Computed values

| Crystal | Symmetry | System | Method | Potential energy over the perfect crystal's (at 6.77 fs) [eV] | Potential energy over the perfect crystal's (at 8.69 fs) [eV] | Potential energy over the perfect crystal's (at 12.65 fs) [eV] | Potential energy over the perfect crystal's (at 18.93 fs) [eV] | Potential energy over the perfect crystal's (at 25.66 fs) [eV] | Potential energy over the perfect crystal's (at 40.69 fs) [eV] |
|---|---|---|---|---|---|---|---|---|---|
| GaP | F-43m | recoiling Ga atom, bonded to 4 P, 144-atom cell at 0 K, kicked along [0.27 -0.77 1], 48° from pointing at a bonded neighbour, on a line that passes 0.9 Å from the Ga atom 3.8 Å ahead, one trajectory after a recoil of 13.1 eV | r2SCAN molecular dynamics | 0.73 | 1.13 | 1.97 | 2.85 | 3.47 | 6.04 |